Formula  Symmetry  Case  Functional  Remark  Result
oxygen interstitial in low-density a-InGaZnO4 with a density of 5.24 g cm⁻³  -  at a site where it rests at charge 0 as a peroxide ion, with O bonded to Ga at 1.93 Å, Zn at 2.25 Å, In at 2.48 Å, and O bonded to Zn at 2.11 Å, In at 2.15 Å, Zn at 2.38 Å  r2SCAN  a learned potential made the glass; not checked against measurements, and a related check on crystals missed; a single hole may be bound too weakly; one site in one model; includes a lasting rearrangement of the glass; a lower form of another sort isn't counted  transition level below conduction band (-1/-2) 1.24 eV; transition level above valence band (-1/-2) 0.26 eV
O_i in a-Ga-Zn-O (Ga:Zn = 5:1)  -  site mean  HSE06  a learned potential made the glass; not checked against measurements, and a related check on crystals missed; the RPA puts such levels lower in energy  transition level below conduction band (0/-2) 1.69 eV
self-trapped holes (a peroxide at charge +2) in amorphous Ga-Zn oxide (Ga:Zn = 1:1)  -  on atoms within a few Å of an O site at the top of the valence band, originally bonded to Ga at 1.85 Å, Zn at 1.92 Å, Zn at 2.04 Å  DD-PBE0  a learned potential made the glass; not checked against measurements, and a related check on crystals missed; a single hole may be bound too weakly; one site in one model; a lower form of another sort isn't counted  transition level below conduction band (+2/+1) 1.70 eV; transition level below conduction band (+1/0) 3.48 eV; transition level above valence band (+2/+1) 2.71 eV; transition level above valence band (+1/0) 0.93 eV
phosphorus adatom on free-standing single-layer phosphorene  -  -  r2SCAN+rVV10  such values missed their lab check  transition level below conduction band (0/-1) 0.03 eV
an O vacancy in amorphous In-Ge oxide (In:Ge = 5:1)  -  mean over sites  DD-PBE0  a learned potential made the glass; not checked against measurements; some of its traps are shallow in r2SCAN, and may ionise in a larger cell; leaves out sites that trap nothing; at some sites another trap is over 1 eV lower  transition level below conduction band (+2/0) -0.08 eV; transition level below conduction band (+2/0, after any downhill hop at each charge) -0.20 eV; transition level below conduction band (+2/0, with both charges kept at one site) 0.07 eV
substitutional N on the O site in amorphous Ga-Zn-O (Ga:Zn = 1:2)  -  original O-site coordination: 1 Ga + 3 Zn at 1.85, 2.01, 2.01 and 2.10 Å, respectively  HISS  a learned potential made the glass; not checked against measurements, and a related check on crystals missed; one site in one model; may include the glass's own relaxation  transition level below conduction band (+1/-1) 2.07 eV; transition level above valence band (+1/-1) 1.63 eV
interstitial O in amorphous In2O3  -  at a site where it rests at charge 0 as a peroxide ion, with O bonded to In at 2.21 Å, In at 2.42 Å, and O bonded to In at 2.25 Å, In at 2.32 Å, In at 2.56 Å  HISS  a learned potential made the glass; not checked against measurements, and a related check on crystals missed; one site in one model  transition level below conduction band (0/-2) 1.32 eV; transition level above valence band (0/-2) 1.51 eV
trigonal Te  P3121  interstitial W  DD-RSH-CAM  an unsure finite-size correction; a lower state may be missing; spin-orbit coupling matters here, and is left out; less sure for a partly filled d or f shell; this method missed its lab check  transition level below conduction band (+1/0) 0.17 eV